DFT results

Task: estimate the r2SCAN result for Cu replacing Si at the commensurate interface of B20 CoSi(001) with O-terminated α-quartz SiO2(0001) (substituting for Si 1.3 Å from the interface plane, one solute atom per 1.54 nm², matched at 8:7 surface cells, rotated by 0°, SiO2 strained by 2.9% and 1.8%) (remark: not checked against measurements; an idealized interface, with no sites tried inside the SiO2; the partner has distorted; r2SCAN probably overstates its magnetism; the host has moments that may be an artifact; the interface was relaxed in a higher electronic state).
Answer: solute segregation energy, referenced to a substitutional site in bulk CoSi (negative values favour segregation) -0.58 eV

Q: What does PBEsol give for substitutional C (for Si) at the B20-CoSi/bcc-Ta (001)/(110) coincidence interface (1 solute per 1.15 nm², 6:15 surface unit cell match, twist angle 1°, Ta strain 2.7% and -3.2%) (remark: not checked against measurements; an idealized interface, with no sites tried inside the Ta; a lower structure may exist; a lower, rearranged form isn't counted; the interface was relaxed in a higher electronic state)?
A: The lowest segregation energy, referenced to a substitutional site in bulk CoSi (negative values favour segregation) is -2.77 eV.